DFT results

DFT-PBEsol run on Al7Cu (C2/m, monoclinic), (001) in-plane biaxial strain of -1.2% finished: average DOS within approximately ±0.2 eV of the Fermi level = 0.369 states/eV per atom, E_strained − E_unstrained = 2.103 meV per atom, ⟨σ_∥⟩ (tension positive) = -1.924 GPa
DFT (LDA) run on 3R-MoSSe (R3m, rhombohedral) finished: heat of formation = -0.90 eV atom⁻¹
DFT-r2SCAN run on V3SiO8 (I222) finished: calculated E_g sampled on the k-grid (possibly larger than the full-zone gap, set to 0 when less than 0.1 eV) = 0.16 eV
rev-vdW-DF2 run on ZrPbO3 (P4mm, tetragonal), keeping the PbTiO3 lattice finished: Voigt–Reuss–Hill shear modulus = 68.37 GPa, E_Hill = 185.5 GPa, elastic stiffness constant C11 = 328.6 GPa, elastic stiffness constant C12 = 130.4 GPa, elastic stiffness constant C13 = 176.9 GPa, elastic stiffness constant C33 = 311.5 GPa